formula & symmetry & system & theory & mean atomic volume [Å^3/atom] \\
\hline
Y-Zn-Ga compound YZn$_2$Ga$_2$ & I4/mmm & - & AM05 & 17.6 \\
V-Ru compound VRu$_3$ & P6$_3$/mmc & - & mBEEF & 13.2 \\
RuW$_2$C$_2$N & Amm2 & - & HISS & 9.9 \\
B2 IrAl & Pm-3m & +0.75% biaxial strain in the (110) plane & r2SCAN-L & 13.7 \\